With r²SCAN+rVV10, we obtain for antipolar orthorhombic (Pbca) ZrO2 with Al on 6.25% of the cation sites and compensating vacancies on 1.56% of the O sites (clamped to the polar phase's (111) plane at +3% biaxial strain, in its own lowest orientation, one quasi-random Zr30Al2O63 cell) a mean q_B(Al) of 2.58 e, a mean q_B(Zr) of 2.69 e and a mean q_B(O) of -1.36 e. With r²SCAN+rVV10, we obtain for Al0.67Sc0.33N in the NaCl (B1) structure containing 8.33% magnesium and 8.33% hafnium on the metal sites (relaxed lattice parameters and positions (zero stress), one Al24Sc16Hf4Mg4N48 SQS, no configurational averaging) a mean q_B(Al) of 2.52 e, a mean q_B(Sc) of 1.89 e, a mean q_B(Mg) of 1.71 e, a mean q_B(Hf) of 2.38 e and a mean q_B(N) of -2.23 e.